{"compound": "Au₄MnZr", "space_group": "C2/m, #12", "method": "DFT-PBEsol", "net moment [μB per atom]": 0.70}
{"compound": "FeInRh₂", "space_group": "P4/mmm, #123", "method": "MACE-MPA-0 (machine-learned potential)", "remark": "without LO-TO splitting", "top optical phonon [cm⁻¹]": 200}
{"compound": "CHf₂N₃V₂", "space_group": "P4/mmm, #123", "method": "SevenNet-0 (machine-learned potential)", "lowest optical phonon at the zone centre (negative if imaginary) [cm⁻¹]": -246.2}
{"compound": "Rb2TeO4", "space_group": "I-42m", "method": "DFT (LDA)", "bulk modulus [GPa]": 19}
{"compound": "MgTi5", "space_group": "P-6m2", "method": "r2SCAN-L", "density of states within about 0.2 eV of the Fermi level [states/eV per atom]": 0.978}
{"compound": "Sn4Ge3Si3", "space_group": "Imm2", "method": "MACE-MPA-0 (machine-learned potential)", "shear modulus (Hill average) [GPa]": 21.72, "Young's modulus (Hill average) [GPa]": 58.08, "Poisson's ratio (Hill average)": 0.337, "Vickers hardness (empirical estimate) [GPa]": 3.280, "longitudinal speed of sound in a polycrystal [km/s]": 4.279, "transverse speed of sound in a polycrystal [km/s]": 2.121}
{"compound": "SrTiPt2Ga", "space_group": "I-4m2", "system": "-1.5% biaxial strain in the (001) plane, other dimensions held", "method": "DFT-r2SCAN", "calculated band gap [eV]": 0.00}
{"compound": "GaAl3N3As", "space_group": "P3m1", "system": "-1.6% biaxial strain in the (0001) plane", "method": "DFT-PBEsol", "remark": "doubtful", "energy relative to the unstrained cell [meV/atom]": 4.873}
{"compound": "Ti2TaMo3", "space_group": "P3m1", "method": "TASK", "calculated band gap [eV]": 0.00}
{"compound": "Ag₂SSe₃SiZn", "space_group": "Cm, #8", "system": "-1.6% biaxial strain in the (100) plane", "method": "DFT-HSE06", "calculated smallest direct gap [eV]": 1.729, "energy relative to the unstrained cell [meV/atom]": 3.747, "mean in-plane stress, positive in tension [GPa]": -1.586}
{"compound": "HfO₈SiZr₂", "space_group": "I4̄2m, #121", "method": "CAM-B3LYP", "volume [Å³ per atom]": 10.7}
{"compound": "Rb₂S₂Te", "space_group": "Cmc2₁, #36", "method": "DFT-HSE06", "calculated band gap [eV]": 1.96}
{"compound": "Ag₂SbTi", "space_group": "P4/mmm, #123", "method": "DFT-r2SCAN", "density [g/cm³]": 8.609, "mean distance to the nearest neighbour [Å]": 2.834, "lattice constant a [Å]": 4.007, "lattice constant c [Å]": 4.629, "mean distance from the Ag site to its 12 nearest neighbours [Å]": 2.985}
{"compound": "AgAsCuO₄", "space_group": "I4̄, #82", "method": "PBEsol+U", "largest spin moment on one atom [μB]": 0.670}
{"compound": "D022 NbNi₃", "system": "+1% uniaxial strain along [110], other dimensions held", "method": "PET-OMat-S (machine-learned potential)", "remark": "without LO-TO splitting", "top optical phonon [cm⁻¹]": 233}
{"compound": "HfVSi2O7", "space_group": "C2", "system": "at 4.5 GPa", "method": "PET-OMat-S (machine-learned potential)", "remark": "without LO-TO splitting", "top optical phonon [cm⁻¹]": 1175}